Computed values

Within r2SCAN meta-GGA, a S-for-O substitution in antiferroelectric lead zirconate (4f site, 2-fold Zr coordination, mean distance 2.05 Å) is found to have a nearest-neighbour distance d_NN of S (neighbour: O), charge +6 of 1.54 Å, a Δr(S) from the lattice site, q = +6 of 2.05 Å, a nearest-neighbour distance d_NN of S (neighbour: Zr), charge 0 of 2.45 Å, a Δr(S) from the lattice site, q = 0 of 0.04 Å, a nearest-neighbour distance d_NN of S (neighbour: Zr), charge -2 of 2.47 Å and a Δr(S) from the lattice site, q = -2 of 0.18 Å.